C<sub>10</sub>H<sub>10</sub>O<sub>4</sub>Te<sub>2</sub> (P-1), pressure: 1.5 GPa | rVV10 (remark: doubtful: the cell isn't fully relaxed) | mean electron mass 1.67 electron masses
wurtzite magnesium telluride, uniaxially strained by -4.5% along [11-20], zero transverse strain | MS0 | mean electron mass 0.20 electron masses